First-principles data

Task: estimate the DFT-r2SCAN result for the Σ37 (610)[001] symmetric tilt grain boundary in CsCl-type NiAl.
Answer: radius of the largest interstitial hole, to the nearest nucleus 2.19 Å

Q: What does DFT-r2SCAN give for the asymmetric 27.8° grain boundary (2 -8 7)/(-10 4 1) (Σ13) in CsCl-type RhAl (remark: a lower structure may exist)?
A: The radius of the largest interstitial hole, to the nearest nucleus is 2.30 Å.

Q: What does DFT-r2SCAN give for the Σ83 (735)[11-2] symmetric tilt grain boundary in fcc Ag?
A: The radius of the largest interstitial hole, to the nearest nucleus is 2.32 Å.

Q: What does DFT-r2SCAN give for the asymmetric 48.6° grain boundary (2 -5 0)/(-14 -1 8) (Σ87) in fcc Cu?
A: The radius of the largest interstitial hole, to the nearest nucleus is 2.01 Å.

Q: What does DFT-r2SCAN give for the Σ29 (423)[11-2] symmetric tilt grain boundary in rock-salt MgO?
A: The radius of the largest interstitial hole, to the nearest nucleus is 2.10 Å.

Q: What does DFT-r2SCAN give for the Σ7 (111) twist grain boundary in fcc Au?
A: The radius of the largest interstitial hole, to the nearest nucleus is 2.12 Å.

Task: estimate the DFT-r2SCAN result for the (203)[010] symmetric tilt grain boundary in C11b WSi2 (remark: a lower structure may exist).
Answer: radius of the largest interstitial hole, to the nearest nucleus 2.15 Å

Task: estimate the DFT-r2SCAN result for the Σ61 (11 1 0)[001] symmetric tilt grain boundary in bcc Ta.
Answer: radius of the largest interstitial hole, to the nearest nucleus 2.45 Å

Q: What does DFT-r2SCAN give for the [1-10]-axis Σ3 (441)/(225) asymmetric tilt CSL boundary in W (bcc)?
A: The radius of the largest interstitial hole, to the nearest nucleus is 2.17 Å.

Q: What does DFT-r2SCAN give for the asymmetric 101° grain boundary (-1 -2 0)/(0 2 1) in C49 ZrSi2?
A: The radius of the largest interstitial hole, to the nearest nucleus is 2.35 Å.

Task: estimate the DFT-r2SCAN result for hcp-Re symmetric tilt GB, GB plane (11-25), tilt axis [1-100].
Answer: radius of the largest interstitial hole, to the nearest nucleus 2.14 Å

Q: What does DFT-r2SCAN give for the asymmetric 33.6° grain boundary (-2 -13 5)/(-3 -3 2) (Σ33) in CsCl-type IrAl (remark: a lower structure may exist)?
A: The radius of the largest interstitial hole, to the nearest nucleus is 2.18 Å.

Q: What does DFT-r2SCAN give for the [1-10]-axis Σ3 (11 11 -4)/(1 1 16) asymmetric tilt CSL boundary in Mo (bcc)?
A: The radius of the largest interstitial hole, to the nearest nucleus is 2.12 Å.

Task: estimate the DFT-r2SCAN result for hcp-Ru symmetric tilt GB, GB plane (50-51), tilt axis [1-210].
Answer: radius of the largest interstitial hole, to the nearest nucleus 2.18 Å

Q: What does DFT-r2SCAN give for the Σ21 (4-21)[11-2] symmetric tilt grain boundary in rock-salt HfN?
A: The radius of the largest interstitial hole, to the nearest nucleus is 2.11 Å.

Task: estimate the DFT-r2SCAN result for the (11-22) twin boundary in WC-type TaN.
Answer: radius of the largest interstitial hole, to the nearest nucleus 2.39 Å

Task: estimate the DFT-r2SCAN result for the (21-34) twin in hcp Zr (remark: r2SCAN puts another bulk phase lower; may depend on the cell's size; the boundary is a wide layer).
Answer: radius of the largest interstitial hole, to the nearest nucleus 2.26 Å

Q: What does DFT-r2SCAN give for the Σ53 (6-41)[11-2] symmetric tilt grain boundary in rock-salt TiN?
A: The radius of the largest interstitial hole, to the nearest nucleus is 2.12 Å.

Task: estimate the DFT-r2SCAN result for the Σ15 (5-12)[11-2] symmetric tilt grain boundary in CsCl-type RuAl.
Answer: radius of the largest interstitial hole, to the nearest nucleus 2.23 Å

Q: What does DFT-r2SCAN give for the (1 0 11)[010] symmetric tilt grain boundary in C11b MoSi2?
A: The radius of the largest interstitial hole, to the nearest nucleus is 2.12 Å.

Q: What does DFT-r2SCAN give for the asymmetric 48.9° grain boundary (1 -4 0)/(-10 -2 7) (Σ51) in fcc Rh?
A: The radius of the largest interstitial hole, to the nearest nucleus is 2.17 Å.

Task: estimate the DFT-r2SCAN result for the Σ53 (6-41)[11-2] symmetric tilt grain boundary in fcc Al.
Answer: radius of the largest interstitial hole, to the nearest nucleus 2.14 Å

Q: What does DFT-r2SCAN give for the antiphase boundary on (0 0 1) with displacement vector 1/2[1 -1 0] in L12 Al3Lu?
A: The radius of the largest interstitial hole, to the nearest nucleus is 2.09 Å.

Task: estimate the DFT-r2SCAN result for the TiC (B1) Σ3(110)/(114)[1-10] ATGB (remark: may depend on the cell's size).
Answer: radius of the largest interstitial hole, to the nearest nucleus 1.98 Å

Task: estimate the DFT-r2SCAN result for the Σ13 (510)[001] symmetric tilt grain boundary in diamond-cubic Si (remark: a lower structure may exist).
Answer: radius of the largest interstitial hole, to the nearest nucleus 2.68 Å

Task: estimate the DFT-r2SCAN result for Ir (fcc) Σ=3 asymmetric tilt boundary, GB planes (110)/(114), rotation axis [1-10].
Answer: radius of the largest interstitial hole, to the nearest nucleus 2.08 Å

Q: What does DFT-r2SCAN give for a (101) twinning interface in monoclinic HfO2?
A: The radius of the largest interstitial hole, to the nearest nucleus is 2.08 Å.

Task: estimate the DFT-r2SCAN result for the Σ19 (331)[1-10] symmetric tilt grain boundary in fluorite CoSi2 (remark: may include another fault beside the boundary; a lower structure may exist).
Answer: radius of the largest interstitial hole, to the nearest nucleus 2.44 Å

Task: estimate the DFT-r2SCAN result for the Σ31 (651)[-111] symmetric tilt grain boundary in bcc Fe (remark: r2SCAN probably overstates its magnetism; may depend on the cell's size).
Answer: radius of the largest interstitial hole, to the nearest nucleus 1.77 Å

Q: What does DFT-r2SCAN give for the asymmetric 61.9° grain boundary (1 -5 5)/(-7 -1 1) (Σ17) in fluorite AuAl2?
A: The radius of the largest interstitial hole, to the nearest nucleus is 2.59 Å.

Task: estimate the DFT-r2SCAN result for the Σ19 (532)[-111] symmetric tilt grain boundary in L12 Al3Sc.
Answer: radius of the largest interstitial hole, to the nearest nucleus 2.40 Å

Task: estimate the DFT-r2SCAN result for the Σ7 (41-50) twin boundary in WC-type WC.
Answer: radius of the largest interstitial hole, to the nearest nucleus 2.22 Å